C7H4OBr2 (P21/m) / r²SCAN+rVV10 shifted to the HSE06 gap / refractive index at long wavelengths: 2.02 / electronic permittivity: 4.07 / refractive index at 589 nm: 2.16 / birefringence at long wavelengths: 0.648 / birefringence at 589 nm: 0.794 / onset of direct absorption at 1 per μm: 3.00 eV